DFT results

Q: What does r2SCAN + SOC give for electrons in orthorhombic CdSiAsP (I2₁2₁2₁, orthorhombic)?
A: The thermopower at 900 K for a doping level of 1e+18 cm⁻³ is -602 μV K⁻¹, the thermopower at 900 K for a doping level of 1e+19 cm⁻³ is -406 μV K⁻¹, the thermopower at 900 K for a doping level of 1e+20 cm⁻³ is -226 μV K⁻¹ and the thermopower at 900 K for a doping level of 1e+21 cm⁻³ is -108 μV K⁻¹.